Simulation summary

| Compound | Space group | System | Functional | Remark | Result |
|---|---|---|---|---|---|
| sapphire (Al$_2$O$_3$) | - | Be$_{\mathrm{Al}}$, net spin 3 μB at charge +2 and 2 μB at charge +1 | r2SCAN | the spin is unsure; one charge would lose its carrier to a band; such barriers missed their lab check, and real ones can be far lower | classical activation energy for hole capture at charge +1, from the CC diagram 0.29 eV |
| monoclinic HfO2 | P21/c | Ca on Hf's site next to interstitial H, net spin 0 μB at charge +1 and 1 μB at charge 0, in a metastable form at charge 0 | HSE06 | one charge is never the lowest (negative U); the carrier changes its orbital on the way; one vibration describes it poorly; the host also self-traps holes; such barriers missed their lab check, and real ones can be far lower | classical activation energy for hole capture at charge 0, from the CC diagram 0.82 eV |
| 4H-SiC | P63mc | Mg on Si's site next to Ti on Si's site, on the hexagonal site of Si and the quasi-cubic site of Si, net spin 3 μB at charge +1 and 2 μB at charge 0 | DD-r²SCAN | the spin is unsure; the pair isn't bound at some charges; such barriers missed their lab check, and real ones can be far lower | classical activation energy for hole capture at charge 0, from the CC diagram 0.00 eV; nonradiative hole capture barrier in the Marcus approximation, charge state 0 before capture 0.00 eV |